revTPSS predicts that rocksalt ZrN has a formation energy per atom of -1.87 eV atom⁻¹. Measurements on it find a formation enthalpy of -365.3 kJ/mol (fcc metal lattice, 298 K).
DFT-PBE gives TmFeNiSi3 in I4/mmm an a-axis lattice constant of 3.826 angstrom and a unit-cell parameter c of 24.49 angstrom.
DFT-PBE predicts that HfVN2 in #187 has a density of electronic states g(E) within roughly 0.2 eV on either side of the Fermi level of 0.470 states/eV per atom and a mean carrier speed at the Fermi energy of 3.130 10⁵ m/s.
DFT-PBEsol gives W2MoO9 in #65 (uniaxial strain ε = -2.4% along [010]) an a-axis lattice constant of 7.449 angstrom, a lattice parameter b of 12.49 angstrom, a unit-cell parameter c of 3.807 angstrom, a crystal density of 5.697 g/cc, an average nearest-neighbor distance ⟨dNN⟩ of 1.890 angstrom and a shortest bond length from W to its first coordination sphere of 1.882 angstrom.
DFT-PBEsol gives Bi2O2Se in #139 (uniaxial strain ε = +1.5% along [001]) (remark: without LO-TO splitting) a highest-frequency Γ mode without LO–TO splitting of 434 cm-1.
DFT-PBE gives Ti5MnSb2 in #140 a total magnetic moment per atom of 0.06 Bohr magnetons per atom.
GLLB-SC predicts that zincblende ZnSe (uniaxial strain ε = +1% along [111]) has a calculated minimum direct band gap of 2.298 eV. In the lab, unstrained ZnSe (cubic, F-43m) shows a band gap of 2.67 eV (300 K).
PET-OMAD-S (machine-learned potential) gives Ta2TiC3 in #164 (uniaxial strain ε = -3% along [0001]) a mean atomic volume of 10.5 A^3/atom.